DFT results

C49 HfGe2 (010) surface, 22.1-Å-thick slab | PBE | density of states within about 0.2 eV of the Fermi energy: 0.294 states/eV per atom